Computed values

Compound	Symmetry	System	Functional	Remark	Result
Ba3ZrTi2Se9	P4mm	-	DFT (PBE)	doubtful: it includes the strain energy of another functional's geometry	ΔH_f -1.46 eV/atom
CuBiF4	R-3m	-	PBEsol+U	doubtful	hole effective mass (harmonic mean over directions) 5.373 m_e
BiOF	R-3m	-3.6% biaxial strain in the (0001) plane	DFT (PBEsol)	-	strain perpendicular to the (0001) plane 4.274 %
TaAl2	Fm-3m	-	AM05	-	N(E) within ~0.2 eV of E_F 1.039 states/eV per atom; Fermi velocity averaged over the Fermi surface 3.768 10⁵ m/s
TiTaC2	P4/mmm, No. 123	+2.4% [100] uniaxial strain	DFT (PBE)	-	computed band gap E_g 0.00 eV
CsNa2S3	Amm2, No. 38	-	PW91	doubtful	hole effective mass (harmonic mean over directions) 1.475 m_e
LiNbO3-type TiMgO3	R3c, No. 161	-	r2SCAN meta-GGA	doubtful	electron effective mass 1.92 m_e
LiCuBr2	-	sheet, -1% uniaxial strain in its plane, at right angles to a shortest lattice vector	DFT-LDA	-	energy difference ΔE with respect to the unstrained lattice 0.237 meV/atom; uniaxial stress (tension positive) -0.196 N/m